Simulation summary

Mg/Zr co-substituted wurtzite AlN with cation-site fractions of 8.33% Mg and 8.33% Zr, (0001) film, -1% biaxial strain, one Al₄₀Mg₄Zr₄N₄₈ SQS, single-domain by r2SCAN+rVV10 => piezoelectric tensor component e33 at fixed internal coordinates -0.51 C m⁻², e33, ionic part 2.20 C m⁻², frozen-ion elastic constant C33 446 GPa
Ca/Ge co-substituted wurtzite AlN with cation-site fractions of 4.17% Ca and 4.17% Ge, single-domain, fully relaxed Al₄₄Ca₂Ge₂N₄₈ supercell, one special quasi-random structure by r2SCAN+rVV10 => piezoelectric tensor component e33 at fixed internal coordinates -0.45 C m⁻², e33, ionic part 1.92 C m⁻², frozen-ion elastic constant C33 456 GPa